1. diffusion of subsurface H toward the Ru(0001) surface, 15.7 H/nm² adlayer (9/cell), weakest-bound atom, 2.15–4.3 Å deep → subsurface ≤ 2.15 Å deep, most stable site of each range, rest on the surface: RPBE on rescaled rev-vdW-DF2 geometries (remark: not checked against measurements; not the effective barrier, as the route passes a lower minimum that would trap the atom) transition-state energy relative to the initial state, excluding zero-point energy 0.65 eV
2. diffusion of subsurface O toward the Rh(100) surface, 1.7 × 10¹⁴ O atoms/cm², migration from the most favorable site 2.15–4.3 Å deep to the most favorable one no deeper than 2.15 Å: BEEF-vdW on rescaled rev-vdW-DF2 geometries (remark: not checked against measurements; the saddle leads to a state with a displaced host atom; not the effective barrier, as the route passes a lower minimum that would trap the atom) transition-state energy relative to the initial state, excluding zero-point energy 1.26 eV
3. diffusion of subsurface S toward the Si-terminated NbSi₂(101̄2) surface, 1.0 × 10¹⁴ S atoms/cm², migration from the most favorable site 2.15–4.3 Å deep to the most favorable one no deeper than 2.15 Å: r2SCAN+rVV10 on rescaled rev-vdW-DF2 geometries (remark: not checked against measurements; metastable, as a structure with a displaced host atom lies over 1 eV lower; the saddle leads to a state with a displaced host atom; not the effective barrier, as the route passes a lower minimum that would trap the atom) transition-state energy relative to the initial state, excluding zero-point energy 0.23 eV
4. penetration of atomic fluorine into the aluminum-terminated (100) surface of RuAl, F overlayer of areal density 5.6 nm⁻² (4 atoms per cell), most weakly held atom penetrating from its optimal site no more than 2.15 Å beneath the surface to its optimal site 2.15 to 4.3 Å beneath it, remainder left adsorbed: rev-vdW-DF2 (remark: not checked against measurements; the shallow and deep sites lie at nearly one depth; metastable, as a structure with another adatom moved lies lower; the saddle leads to a state with another adatom moved; not the effective barrier, as the route passes a lower minimum that would trap the atom) transition-state energy relative to the initial state, excluding zero-point energy 0.01 eV